Computed values

A neutral vacant Si site in cubic BaSi₂ (48-site supercell, μ_Ba at the Ba-rich limit) was studied in PET-OMat-S+D3(BJ) (machine-learned potential), where its defect formation energy equals 0.08 eV.